[GGA-PBE] WReS3Se, 2D sheet: near-Fermi-level density of states (DOS, window half-width ≈ 0.2 eV) = 0.447 states/eV per atom
[LDA] CrC (P-6m2), in the WC lattice: near-Fermi-level density of states (DOS, window half-width ≈ 0.2 eV) = 0.418 states/eV per atom, mean Fermi velocity ⟨v_F⟩ = 2.913 10⁵ m/s, highest spin moment of any atom = 0.000 μB
[GGA-PBEsol] Nb3ZrSi4 (Pmm2): near-Fermi-level density of states (DOS, window half-width ≈ 0.2 eV) = 0.476 states/eV per atom
[GGA-PBE] bcc Mo: near-Fermi-level density of states (DOS, window half-width ≈ 0.2 eV) = 0.639 states/eV per atom, mean Fermi velocity ⟨v_F⟩ = 7.759 10⁵ m/s
[GGA-PBE] WP (P-6m2): near-Fermi-level density of states (DOS, window half-width ≈ 0.2 eV) = 0.402 states/eV per atom, mean Fermi velocity ⟨v_F⟩ = 6.557 10⁵ m/s
[GGA-PBE] Sn2NiCu4Ag (Amm2): near-Fermi-level density of states (DOS, window half-width ≈ 0.2 eV) = 0.382 states/eV per atom
[revPBE] ZrCu2Sb2 (P-3m1): near-Fermi-level density of states (DOS, window half-width ≈ 0.2 eV) = 0.375 states/eV per atom
[r²SCAN] Ti3SrO6 (P4/mmm): near-Fermi-level density of states (DOS, window half-width ≈ 0.2 eV) = 0.217 states/eV per atom, degree of spin polarisation around E_F = 70.74 %, highest spin moment of any atom = 1.638 μB
[r²SCAN] Zn2Al5 (C2/m), +3% biaxial strain in the (001) plane: near-Fermi-level density of states (DOS, window half-width ≈ 0.2 eV) = 0.349 states/eV per atom, mean in-plane stress σ_∥ (positive = tensile) = 4.414 GPa
[GGA-PBEsol] antifluorite PbMg2, +1.5% (001) biaxial strain, out-of-plane dimension fixed (remark: doubtful: the k-mesh, or the interpolation on it, may be too coarse): near-Fermi-level density of states (DOS, window half-width ≈ 0.2 eV) = 0.121 states/eV per atom
[GGA-PBEsol] ordered W0.5Mo0.5Si2 (Cmmm) (remark: doubtful): near-Fermi-level density of states (DOS, window half-width ≈ 0.2 eV) = 0.087 states/eV per atom
[LDA] NbRuCoAl (P4mm), -2.4% biaxial strain in the (001) plane, other dimensions held: near-Fermi-level density of states (DOS, window half-width ≈ 0.2 eV) = 0.758 states/eV per atom, mean Fermi velocity ⟨v_F⟩ = 2.888 10⁵ m/s